GGA-PBEsol predicts that the (110) surface of InGa2Sb3 in Cmc21 (8.6 Å film) has a calculated energy gap of 0.92 eV.

r2SCAN meta-GGA gives Ba5Sr4 in No. 139 a lattice parameter along the a axis of 14.78 Å and a unit-cell parameter c of 5.011 Å.

HSE06 hybrid DFT gives a neutral Pd antisite on the Au site in Pd2AuBi4 in No. 166 (supercell size: 28 atoms, reference: pure elements) (remark: doubtful: it includes the strain energy of another functional's geometry) a defect formation energy of -0.51 eV.

HISS+SOC predicts that the (11-20) surface of Al2BPAs2 in P3m1 (7.5 Å film) has an E_vac − E_CBM of 4.22 eV.

GGA-PBEsol predicts that Ta3Co4Ge2Si2 in No. 71 has an electronic density of states near the Fermi level (within about 0.4 eV) of 0.530 states/eV per atom.

optB88-vdW gives a (110) slab of TiNb2Cu in No. 99 (6.9 Å thin film) a work function φ of 4.14 eV.

HISS gives substitutional Se on the B site (6-fold site) in Ru2B3 in No. 194 (on 1 of 24 sublattice sites) an electronic density of states near the Fermi level (within about 0.4 eV) of 0.124 states/eV per atom.

DFT-LDA gives a (100) slab of Sr2MnO3Cl in No. 129 (5.8 Å thin film) a largest atomic spin magnetic moment of 3.578 Bohr magnetons.

GGA-PBEsol gives the (010) surface of FeCr2Se4 in C2/m (7.2 Å film) a surface formation energy of 0.85 J/m^2.

GGA-PBEsol gives a (100) slab of Pd8Cu3 in No. 12 (8.3 Å thin film) an electronic density of states near the Fermi level (within about 0.2 eV) of 1.386 states/eV per atom.

optB88-vdW predicts that PdSi2P3 in No. 44 has an electronic density of states near the Fermi level (within about 0.4 eV) of 0.151 states/eV per atom.

r2SCAN meta-GGA predicts that FeCoNi4 in No. 25 has a magnetization M of 1.26 μ_B/atom.

GGA-PBEsol gives MgScS2 in R-3m a K0 of 91 GPa.

vdW-DF3-opt1 gives a neutral Zn antisite on the Cd site in MgCdZnO3 in No. 12 (supercell size: 36 atoms, reference: pure elements) (remark: doubtful: it includes the strain energy of another functional's geometry) a defect formation energy of -0.70 eV.

HSEsol predicts that a neutral W-on-Mo antisite (site 2 of 5) in WMo11 in Immm (24-atom cell) has an electronic density of states near the Fermi level (within about 0.4 eV) of 0.441 states/eV per atom.

r2SCAN meta-GGA predicts that MgZn2N2 in No. 164 has a lattice parameter along the a axis of 3.309 Å, a unit-cell parameter c of 5.727 Å, a crystal density of 5.597 g/cm3, a nearest-neighbor distance averaged over all atoms of 2.082 Å and a separation of the closest pair of atoms of 2.019 Å.

GGA-PBEsol gives the (110) surface of Ta5W in P4/mmm (4.6 Å film) a surface formation energy of 2.78 J/m^2.

HSE06 hybrid DFT predicts that a (111) slab of Mn3Pt in No. 221 (4.1 Å thin film) (remark: doubtful: the result may have an error that comes from the set-up or the analysis) has a largest atomic spin magnetic moment of 3.706 Bohr magnetons.

BEEF-vdW gives Zn substituting for Pd (next to 2 Mg, 4 Mn and 6 Pd) in MgMn2Pd5 in C2/m (1 in 20) (remark: doubtful: it includes the strain energy of another functional's geometry) an energy of substitution of 0.23 eV.

r2SCAN+D3(BJ)+SOC gives a (110) slab of Ag3Cu2 in No. 99 (4.0 Å thin film) (remark: doubtful: it includes the strain energy of another functional's geometry) a surface formation energy of 1.53 J/m^2.

HSE06 hybrid DFT predicts that a (110)-oriented slab of GaSnBi (approximately 12 Å thick) has a calculated energy gap of 0.00 eV.

PBEsol+DMFT gives Sc3Ru2Co in No. 65 a maximum PM-phase persistent d-shell moment of 0.204 Bohr magnetons, a largest instantaneous d-shell moment m_inst of 1.414 Bohr magnetons and an effective mass enhancement of 1.176.

r2SCAN meta-GGA gives Co substituting for Al (site 1 of 3) in TaRh4Al5 in P4/mmm (1 in 20) a lattice parameter along the a axis of 2.954 Å, a unit-cell parameter c of 15.87 Å, a mean dopant–neighbour distance over the 8 closest atoms of 2.586 Å and a relative variation of the volume per atom of -0.158 %.

r2SCAN meta-GGA predicts that substitutional Ga on the Zn site in MgZnSn in No. 36 (on 1 of 8 sublattice sites) has a lattice parameter along the a axis of 4.497 Å, a unit-cell parameter b of 7.776 Å, a unit-cell parameter c of 7.324 Å, a mean dopant–neighbour distance over the 7 closest atoms of 2.833 Å and a relative variation of the volume per atom of 1.023 %.

GGA-PBEsol predicts that In4Fe3RuGa4 in Imm2 has a crystal density of 8.642 g/cm3, a nearest-neighbor distance averaged over all atoms of 2.476 Å, a lattice parameter along the a axis of 4.324 Å, a unit-cell parameter b of 9.177 Å, a unit-cell parameter c of 9.749 Å and an average distance between Ru and its 14 nearest neighbours of 2.923 Å.

HSE06 hybrid DFT predicts that a neutral Li self-interstitial in LiLa2FeO6 in No. 148 (calculated in a cell of 40 atoms) (remark: not the ground state) has a calculated HOMO-LUMO energy gap ΔEHL of 1.900 eV, a total spin moment per cell of 11 Bohr magnetons and a largest atomic spin magnetic moment of 2.793 Bohr magnetons.

HSE06 hybrid DFT predicts that a (100) slab of Sc5AsSe4 in No. 71 (7.6 Å thin film) (remark: doubtful: it includes the strain energy of another functional's geometry) has a surface formation energy of 0.97 J/m^2.

Experimentally, CdO (Fm-3m) has a mean surface energy of 0.5 J/m² (rough surface enthalpy from heat of dissolution of powder, heat of solution calorimetry). PBEsol+D3(BJ) gives a (100) slab of CdO in No. 87 (9.0 Å thin film) a surface formation energy of 0.54 J/m^2.

PBE0 predicts that SnGe4Si7 in P3m1 (remark: doubtful) has a calculated largest energy gap near the Fermi level of 1.047 eV and a calculated HOMO-LUMO energy gap ΔEHL of 1.047 eV.

r2SCAN meta-GGA gives a (001) slab of LaPd4Ge2 in No. 136 (7.9 Å thin film) a calculated energy gap of 0.00 eV.

r2SCAN meta-GGA gives Y2VIr2Rh in C2/m a cell volume per atom of 17.7 Å³/atom.

HSE06 hybrid DFT predicts that Al3As2Sb in No. 186 has a calculated largest energy gap near the Fermi level of 1.434 eV and a calculated HOMO-LUMO energy gap ΔEHL of 1.434 eV.